DFT results

Compound & Symmetry & System & Functional & Calculated band gap [eV] \\
\hline
HfZr$_{3}$CN$_{2}$ & Imm2 & lattice fixed to that of HfNb$_{3}$CN$_{2}$ & HSE06 & 0.00 \\
Mg$_{2}$TiO$_{4}$ & P$\bar{3}$m1 & - & BEEF-vdW & 4.30 \\